First-principles data

According to r²SCAN+rVV10, Pm-3m BaZrO3(110) on Pnma LaYO3(100) has a work of separation per unit area of 2.73 J m-2, a shortest nearest-neighbour distance across the interface of 2.11 Å and a potential step due to the interface dipole of 0.422 eV. According to r²SCAN+rVV10, Ar (110) [Fm-3m]/Na3AgO2 (001) [Ibam] has a work of separation per unit area of 0.102 J m-2, a shortest nearest-neighbour distance across the interface of 3.07 Å and a potential step due to the interface dipole of -0.115 eV. At the r²SCAN+rVV10 level, Pd (111) [Fm-3m]/MoO2 (100) [P4_2/mnm], coincidence cell 2 shows a work of separation per unit area of 1.58 J m-2, a shortest nearest-neighbour distance across the interface of 1.99 Å and a ΔΦ (Pd relative to MoO2) of -0.954 eV. According to r²SCAN+rVV10, BaO (100) [Fm-3m]/LaN (100) [Fm-3m] has a work of separation per unit area of 1.18 J m-2, a shortest nearest-neighbour distance across the interface of 2.60 Å and a potential step due to the interface dipole of -1.73 eV. At the r²SCAN+rVV10 level, P42/mnm RuO2(110) on I4/mcm CoSn2(101), fit 2 shows a work of separation per unit area of 1.73 J m-2, a shortest nearest-neighbour distance across the interface of 1.86 Å and a ΔΦ (RuO2 relative to CoSn2) of 1.05 eV. According to r²SCAN+rVV10, CrO2 (101) [P4_2/mnm]/Fe3C (010) [Pnma] has a work of separation per unit area of 3.47 J m-2, a shortest nearest-neighbour distance across the interface of 1.97 Å and a ΔΦ (CrO2 relative to Fe3C) of 1.70 eV. According to r²SCAN+rVV10, BaZrO3 (110) [Pm-3m]/HfO2 (100) [P4_2/nmc] has a work of separation per unit area of 1.94 J m-2, a shortest nearest-neighbour distance across the interface of 2.01 Å and a potential step due to the interface dipole of 0.0293 eV. At the r²SCAN+rVV10 level, Pm-3m Pd3Sn(100) on F-43m ZrCoBi(100) (remark: this method failed a lab check: work of separation) shows a work of separation per unit area of 3.33 J m-2. According to r²SCAN+rVV10, ZnSe (110) [F-43m]/MgTe2 (110) [Pa-3] has a work of separation per unit area of 0.479 J m-2, a shortest nearest-neighbour distance across the interface of 2.63 Å and a potential step due to the interface dipole of 0.320 eV. At the r²SCAN+rVV10 level, P21/c MoO2(10-1) on Fd-3m HfMo2(110) shows a work of separation per unit area of 3.43 J m-2, a shortest nearest-neighbour distance across the interface of 2.07 Å and a ΔΦ (MoO2 relative to HfMo2) of 2.20 eV. At the r²SCAN+rVV10 level, Cd (0001) [P6_3/mmc]/AlN (10-10) [P6_3mc] (remark: this method failed a lab check: work of separation) shows a work of separation per unit area of 1.35 J m-2. At the r²SCAN+rVV10 level, CaSO4 (010) [Cmcm]/C (100) [Fd-3m] shows a work of separation per unit area of 0.313 J m-2, a shortest nearest-neighbour distance across the interface of 2.63 Å and a potential step due to the interface dipole of -0.0180 eV.